{"compound": "(001) face of bare monoclinic WO₃", "system": "ordered monolayer of the carboxylic acid C7H6O2 (R-COOH → RCOO* + H*, R = phenyl, H* on a surface anion), surface density 1.84 molecules per nm², 1 in each cell", "method": "BEEF-vdW on rev-vdW-DF2 geometries", "remark": "this kind of calculation missed its lab check; such changes were mostly too negative; protons moved, so the layer isn't quite the equation's product", "surface-dipole contribution to the work function change on coating (vacuum-level step, no band bending) [eV]": -1.75}